[MS2] L12 Cu3Ag in Pm-3m, cubic (remark: doubtful): mean magnitude of the group velocity on the Fermi surface = 8.439 10⁵ m/s